Computed values

Zn_4 cluster on monolayer WS2, non-reacted adsorption configuration | HSE06+D3(BJ)//r²SCAN+rVV10 (remark: the same calculation in r2SCAN+rVV10 missed its lab check) | heaped or upright minus flat-lying energy difference 0.00 eV
iridium cluster (n = 3) on a bare monoclinic-phase ZrO2(-111) substrate, non-reacted adsorption configuration | rev-vdW-DF2 (remark: the same calculation in r2SCAN+rVV10 missed its lab check; rests on an intact structure that is metastable against reacting with the surface) | heaped or upright minus flat-lying energy difference -0.78 eV
cluster of 6 platinum atoms on hydroxylated monoclinic HfO2(-111) with 2.3 terminal OH per nm² and 2.3 bridging OH per nm², non-reacted adsorption configuration | HSE06+D3(BJ)//r²SCAN+rVV10 (remark: the same calculation in r2SCAN+rVV10 missed its lab check; rests on an intact structure that is metastable against reacting with the surface; the flat form isn't level) | heaped or upright minus flat-lying energy difference -0.79 eV
a 2-atom Zn cluster on Cu(100), unreacted with the surface | RPBE (remark: the same calculation in r2SCAN+rVV10 missed its lab check) | heaped or upright minus flat-lying energy difference 0.69 eV
In_4 cluster on the clean wurtzite ZnO(10-10) surface, non-reacted adsorption configuration | HSE06+D3(BJ)//r²SCAN+rVV10 (remark: the same calculation in r2SCAN+rVV10 missed its lab check) | heaped or upright minus flat-lying energy difference 0.91 eV
a 5-atom Mn cluster on Ti(0001), unreacted with the surface | r²SCAN+rVV10 (remark: this method missed its lab check; a larger cell may hold a lower, longer shape; the slab's magnetism may be an artefact; its magnetic state differs between methods) | heaped or upright minus flat-lying energy difference 1.02 eV
Ru_2 cluster on α-cristobalite SiO2(101) (2.4 OSiMe3/nm², 2.4 OH/nm²), non-reacted adsorption configuration | r²SCAN+rVV10 (remark: this method missed its lab check; may include a change of the surface itself; an atom lies within the surface; rests on an intact structure that is metastable against reacting with the surface; the flat form isn't level) | heaped or upright minus flat-lying energy difference 0.19 eV
a 4-atom Fe cluster on bare WC(0001), ending in W, unreacted with the surface | RPBE (remark: the same calculation in r2SCAN+rVV10 missed its lab check) | heaped or upright minus flat-lying energy difference 1.24 eV
In_4 on clean GaAs(110), non-reacted adsorption configuration | HSE06+D3(BJ)//r²SCAN+rVV10 (remark: the same calculation in r2SCAN+rVV10 missed its lab check; the flat form isn't level) | heaped or upright minus flat-lying energy difference 1.03 eV
5-atom Zn cluster on the clean buckled-dimer Ge(100)-p(2×2) surface, non-reacted adsorption configuration | r²SCAN+rVV10 (remark: this method missed its lab check) | heaped or upright minus flat-lying energy difference 1.29 eV
Mg_3 on clean GaN(10-10), non-reacted adsorption configuration | r²SCAN+rVV10 (remark: this method missed its lab check) | heaped or upright minus flat-lying energy difference 0.62 eV
5-atom Nb cluster on clean beta-phase Mo2N(001), non-reacted adsorption configuration | DFT (PBEsol) (remark: the same calculation in r2SCAN+rVV10 missed its lab check) | heaped or upright minus flat-lying energy difference -0.12 eV
Zn_4 adsorbed on 4H-SiC(0001) precovered with 1 ML of H (one atop each topmost Si), non-reacted adsorption configuration | DFT (PBEsol) (remark: the same calculation in r2SCAN+rVV10 missed its lab check; a larger cell may hold a lower, longer shape) | heaped or upright minus flat-lying energy difference -0.49 eV
Mg2/Al(111), non-reacted adsorption configuration | RPBE (remark: the same calculation in r2SCAN+rVV10 missed its lab check) | heaped or upright minus flat-lying energy difference 0.75 eV
Ti5/Pt(111), non-reacted adsorption configuration | DFT (PBEsol) (remark: the same calculation in r2SCAN+rVV10 missed its lab check; a larger cell may hold a lower, longer shape) | heaped or upright minus flat-lying energy difference 1.91 eV
Bi_2 on Ru(0001) with 1 ML of H in fcc hollows, non-reacted adsorption configuration | RPBE (remark: the same calculation in r2SCAN+rVV10 missed its lab check) | heaped or upright minus flat-lying energy difference 1.91 eV
a 2-atom Fe cluster on monolayer MoSe2, unreacted with the surface | rev-vdW-DF2 (remark: the same calculation in r2SCAN+rVV10 missed its lab check; rests on an intact structure that is metastable against reacting with the surface; the flat form isn't level) | heaped or upright minus flat-lying energy difference 0.04 eV
Zn_6 on clean RuO2(110), non-reacted adsorption configuration | DFT (PBEsol) (remark: the same calculation in r2SCAN+rVV10 missed its lab check; the slab's magnetism may be an artefact) | heaped or upright minus flat-lying energy difference 0.44 eV